- Zn2AuF5 (C2/c): r2SCAN0, of the electrons alone, at long wavelengths birefringence magnitude 0.019, refraction index 1.595